Computed values

compound  symmetry  case  functional  remark  ¹⁸⁹Os anisotropic hyperfine parameter b (A∥ = a + 2b) [MHz]
α-Al2O3  R-3c  Os on Al's site, charge 0, spin 1/2, about C3 symmetry, nucleus: Os with 6 O at 2.02 to 2.04 Å, part of the defect and with the most spin  DD-PBE0 on HSE06 geometries  transition-metal guests' couplings missed their lab check; the orbital term is left out, and may be large; the isotropic part lacks core polarization  79.3
bixbyite In2O3  -  Os on the In site (Os_{In}), charge +2, spin 3/2, on the In site with 6 O at a mean 2.18 Å, about S6 symmetry, nucleus: Os with 6 O at 1.97 to 1.98 Å, part of the defect and with the most spin  r2SCAN on HSE06 geometries  transition-metal guests' couplings missed their lab check; the orbital term is left out, and may be large; the isotropic part lacks core polarization; in a test radical the isotropic part was over 25% off the all-electron value  2.09
monoclinic ZrO2  P2_1/c  Os on the Zr site (Os_{Zr}), charge +1, spin 3/2, about C1 symmetry, nucleus: Os with 6 O at 1.90 to 2.04 Å, part of the defect and with the most spin  HSE  transition-metal guests' couplings missed their lab check; the orbital term is left out, and may be large; the isotropic part lacks core polarization; in a test radical the isotropic part was over 25% off the all-electron value  5.06
monoclinic HfO2  -  Os on the Hf site (Os_{Hf}), charge +1, spin 3/2, about C1 symmetry, nucleus: Os with 6 O at 1.89 to 2.05 Å, part of the defect and with the most spin  r2SCAN on HSE06 geometries  transition-metal guests' couplings missed their lab check; the orbital term is left out, and may be large; the isotropic part lacks core polarization; in a test radical the isotropic part was over 25% off the all-electron value  4.94
wurtzite GaN  -  Os on the Ga site (Os_{Ga}), charge +2, spin 1/2, about Cs symmetry, nucleus: Os with 4 N at 1.88 to 1.96 Å, part of the defect and with the most spin  PBEsol on HSE06 geometries  transition-metal guests' couplings missed their lab check; the orbital term is left out, and may be large; the isotropic part lacks core polarization  -66.7